crystal, space group, case, functional, remark, result
HfAu2Zn(1 1 0) surface, "Fm-3m, cubic", film 6.9 angstroms in thickness, r2SCAN+SOC, -, work function 4.24 eV
Ta3W12Mo, "C2/m, monoclinic", "Bi_W defect (site 5 of 6), sublattice concentration 1/36", DFT (PBEsol), -, density of states within about 0.4 eV of the Fermi level 0.434 states/eV per atom
InSbSe3, -, two-dimensional (2D) nanosheet, HISS, -, calculated widest gap near the Fermi level 1.060 eV; calculated gap between filled and empty levels 1.060 eV
Sc2Mn3ZnCd3, "Cm, monoclinic", -, SevenNet-0 (machine-learned potential), -, volume 17.2 Å³/atom
Y5Ru2Ga, Fmmm, -, DFT (r2SCAN), -, density of states within about 0.4 eV of the Fermi level 0.718 states/eV per atom
In5Sn2, C2/m, -, PET-OMAD-S (machine-learned potential), without LO-TO splitting, highest zone-center phonon 100 cm-1
SrSc2O4, "Fd-3m, cubic", "neutral Va_Sc defect, 56 atoms per supercell", DFT (r2SCAN), doubtful, net spin moment of the cell 3.001 μB
Tl2PtCl4Br2, "I4/mmm, tetragonal", -, DFT (PBEsol), -, volume 26.6 Å³/atom
Mn3Ga4(0001) surface, "R-3m, rhombohedral", film 19.5 angstroms in thickness, PBEsol+DMFT, -, largest lasting moment of a d shell in the paramagnet 2.760 μB; largest instantaneous moment of a d shell 3.103 μB
Mg3Al2GeO8, "Cm, monoclinic", "neutral Va_O defect (site 6 of 8), 28 atoms per supercell", GW (G0W0 from r2SCAN), doubtful, calculated widest gap near the Fermi level 2.660 eV
Ag2WSe4, -, "Nb substituting for W in a sheet, 1 in 4", hybrid DFT (HSE06), -, work function 5.82 eV
Nb6CP2, C2/m, "Ta substituting for Nb (14-fold site), 1 in 18", AM05, doubtful: it includes the strain energy of another functional's geometry, substitution energy 0.03 eV
cubic ReO3, "Pm-3m, cubic", "H_O defect, sublattice concentration 1/24", hybrid DFT (HSE06), -, density of states within about 0.4 eV of the Fermi level 0.193 states/eV per atom
Lu4S5O3, "Cm, monoclinic", -, DFT (PBEsol), -, bulk modulus 86 GPa
KGaSe2, "C2/c, monoclinic", -, PET-OMat-S (machine-learned potential), without LO-TO splitting, highest zone-center phonon 270 cm-1
Ga7As6Sb, "Cm, monoclinic", "Si_As defect (site 1 of 3), sublattice concentration 1/12", r2SCAN+rVV10, -, calculated widest gap near the Fermi level 0.746 eV; calculated gap between filled and empty levels 0.000 eV